DFT results

SrBiFeTiO6 (space group R3) by r2SCAN meta-GGA (remark: not the ground state; doubtful) → mean electron mass 2.85 m_e
Pb2ZrTiO6 (space group Pmm2), -0.75% biaxial strain in the (001) plane by r2SCAN+rVV10 (remark: doubtful) → mean electron mass 1.12 m_e